DFT results

## Hf1 S4 Sn1 (space group Cmmm), -2.4% (001) biaxial strain, out-of-plane dimension fixed
PBE results
density of states within about 0.2 eV of the Fermi level: 0.104 states/eV per atom
energy relative to the unstrained cell: 13.80 meV/atom
mean in-plane stress, positive in tension: -4.220 GPa

## La2Ge (space group P63/mmc)
PW91 results
density of states within about 0.2 eV of the Fermi level: 1.421 states/eV per atom

## Pt5 Si1 Tl1 (space group P4/mmm)
AM05 results
density of states within about 0.2 eV of the Fermi level: 0.463 states/eV per atom

## Nb2 W3 (space group Fmmm)
AM05 results
density of states within about 0.2 eV of the Fermi level: 0.501 states/eV per atom

## O6 Ru1 Sr2 Zr1 (space group I4/m), +2% biaxial strain parallel to (001)
SCAN results
density of states within about 0.2 eV of the Fermi level: 0.711 states/eV per atom
largest spin moment on one atom: 0.000 μB

## N3 Nb2 Ta1 (space group Amm2)
PBE results
density of states within about 0.2 eV of the Fermi level: 0.090 states/eV per atom

## beta-molybdenum digermanide (space group I4/mmm)
PW91 results
density of states within about 0.2 eV of the Fermi level: 0.257 states/eV per atom
mean Fermi velocity: 3.808 10⁵ m/s

## WMoN2 (space group P63/mmc)
r2SCAN results
density of states within about 0.2 eV of the Fermi level: 0.313 states/eV per atom

## Mo1 Re1 S4 (space group P-6m2)
rVV10 results
density of states within about 0.2 eV of the Fermi level: 0.663 states/eV per atom

## O5 Rb2 Sn2 (space group P4/mmm), uniaxially strained by +2.4% along [100]
PBE results
density of states within about 0.2 eV of the Fermi level: 0.103 states/eV per atom
energy relative to the unstrained cell: 2.088 meV/atom
uniaxial stress, positive in tension: 1.976 GPa

## MnFePtNi (space group Pmmm)
PBE results
density of states within about 0.2 eV of the Fermi level: 1.087 states/eV per atom
spin polarisation near the Fermi level: -42.15 %
largest spin moment on one atom: 3.340 μB

## Si4 Ta2 Ti1 V1 (space group Pmm2)
r2SCAN results
density of states within about 0.2 eV of the Fermi level: 0.398 states/eV per atom

## 9R lithium (space group R-3m), uniaxially strained by -1% along [0001]
AM05 results
density of states within about 0.2 eV of the Fermi level: 0.494 states/eV per atom
mean Fermi velocity: 7.656 10⁵ m/s

## SbGaNAs (space group R3m)
r2SCAN+D3(BJ) results
density of states within about 0.2 eV of the Fermi level: 0.413 states/eV per atom
mean Fermi velocity: 5.637 10⁵ m/s

## C1 Fe1 O2 Sr1 (space group P4/mmm), +2.4% biaxial strain parallel to (100)
PBE results
density of states within about 0.2 eV of the Fermi level: 0.413 states/eV per atom
spin polarisation near the Fermi level: -10.97 %
largest spin moment on one atom: 2.177 μB

## LaZn3Si2 (space group P6/mmm)
LDA results
density of states within about 0.2 eV of the Fermi level: 0.425 states/eV per atom

## Hf1 Nb1 Te4, nanosheet
MS2 results
density of states within about 0.2 eV of the Fermi level: 0.532 states/eV per atom

## ordered Hf0.5Zr0.5N (space group P-6m2), +1.5% biaxial strain parallel to (10-10)
PBEsol results
density of states within about 0.2 eV of the Fermi level: 0.275 states/eV per atom
energy relative to the unstrained cell: 9.130 meV/atom
mean in-plane stress, positive in tension: 8.371 GPa

## Ni2 Pt1 Ru1 Si4 (space group Pm)
PBE results
density of states within about 0.2 eV of the Fermi level: 0.302 states/eV per atom

## cobalt digermanide (space group P-3m1)
SCAN results
density of states within about 0.2 eV of the Fermi level: 0.561 states/eV per atom
spin polarisation near the Fermi level: -43.58 %
largest spin moment on one atom: 0.993 μB

## Ag1 O6 Sb1 V2 (space group R3)
TPSS results
density of states within about 0.2 eV of the Fermi level: 0.558 states/eV per atom
spin polarisation near the Fermi level: 100 %
largest spin moment on one atom: 1.265 μB

## Nb1 O1 S1 (space group Cmmm)
WC results
density of states within about 0.2 eV of the Fermi level: 0.535 states/eV per atom

## Al1 Ir2 Si2 (space group P-3m1)
TPSS results
density of states within about 0.2 eV of the Fermi level: 0.209 states/eV per atom

## beta′-AgZn (space group Pm-3m), -0.75% biaxial strain parallel to (001)
PBEsol results
density of states within about 0.2 eV of the Fermi level: 0.242 states/eV per atom
mean Fermi velocity: 14.71 10⁵ m/s
energy relative to the unstrained cell: 1.110 meV/atom
mean in-plane stress, positive in tension: -0.813 GPa

## Ga3 Ru2 (space group P63/mmc)
PBEsol results
density of states within about 0.2 eV of the Fermi level: 0.492 states/eV per atom
elastic constant C11: 151.0 GPa
elastic constant C12: 151.6 GPa
elastic constant C13: 143.1 GPa
elastic constant C33: 224.7 GPa
elastic constant C44: 136.9 GPa

## cubic tin monophosphide, uniaxially strained by -4.5% along [001]
vdW-DF2 results
density of states within about 0.2 eV of the Fermi level: 0.407 states/eV per atom
uniaxial stress, positive in tension: -5.564 GPa

## Al1 Co1 Fe2 (space group P4/mmm)
PW91 results
density of states within about 0.2 eV of the Fermi level: 0.921 states/eV per atom
mean Fermi velocity: 2.478 10⁵ m/s
spin polarisation near the Fermi level: -59.71 %
largest spin moment on one atom: 1.972 μB

## Cu6 Ta1 Ti1 (space group Pmm2)
rSCAN results
density of states within about 0.2 eV of the Fermi level: 0.453 states/eV per atom

## Sn1 Te4 Zr1 (space group P2/m)
LDA results
remark: doubtful
density of states within about 0.2 eV of the Fermi level: 0.491 states/eV per atom

## TaNbAsP (space group Imm2), -1.2% biaxial strain in the (010) plane
LDA results
density of states within about 0.2 eV of the Fermi level: 0.161 states/eV per atom
mean Fermi velocity: 3.469 10⁵ m/s

## W4MoN5 (space group P-6m2), -2% biaxial strain in the (0001) plane
PBEsol results
density of states within about 0.2 eV of the Fermi level: 0.484 states/eV per atom
energy relative to the unstrained cell: 19.32 meV/atom
mean in-plane stress, positive in tension: -15.98 GPa

## Cu1 Pt1 Sc2 V2 (space group P4/mmm)
optB88-vdW results
density of states within about 0.2 eV of the Fermi level: 0.954 states/eV per atom